Calculated properties

| crystal | case | method | remark | cell parameter a [angstrom] | b-axis length [angstrom] | cell length c [angstrom] | V per formula unit [Å3] | average inter-octahedral bond angle at the shared anions [°] | max. cell-angle deviation from 90° [°] |
|---|---|---|---|---|---|---|---|---|---|
| perovskite-phase SrTiO3 with Al occupying 1 of the Ti sites and F occupying 1 of the O sites in 8 formula units | most stable configuration found, fully relaxed, P1 symmetry, pseudocubic a ≤ b ≤ c | DFT (PBEsol) | not checked against measurements; its symmetry isn't settled | 3.865 | 3.878 | 3.903 | 58.49 | 171.8 | 0.1 |